DFT results

[r²SCAN] CdZnMg2SSe3 (Cm), superlattice, 1/1 stacking: hole mass (harmonic mean over directions) = 0.471 m_e
[PBEsol] Ca2Mg2TaNbN6 (C2), 1 + 1 superlattice: hole mass (harmonic mean over directions) = 0.577 m_e
[mBJ] Sn2Fe2NbTaLi2 (P-4m2), superlattice, 1/1 stacking: hole mass (harmonic mean over directions) = 0.924 m_e
[HLE16] Cd2MgCaSrBaSb2As2 (Cm), superlattice, 1/1 stacking: hole mass (harmonic mean over directions) = 0.285 m_e
[PBEsol] ZnMg3Se2Te2 (Pmm2) (remark: doubtful): hole mass (harmonic mean over directions) = 0.369 m_e
[r²SCAN] yttrium bismuth oxide (YBiO3) (P3m1), superlattice, 1/1 stacking: hole mass (harmonic mean over directions) = 0.655 m_e, shear modulus (Hill average) = 42.23 GPa, Young's modulus (Hill average) = 114.0 GPa, Poisson's ratio (Hill average) = 0.350, longitudinal speed of sound in a polycrystal = 4.820 km/s, transverse speed of sound in a polycrystal = 2.314 km/s
[PBEsol] tin sulfide (SnS2) (I-42d): hole mass (harmonic mean over directions) = 0.557 m_e
[MVS] calcium oxide (CaO): hole mass (harmonic mean over directions) = 0.885 m_e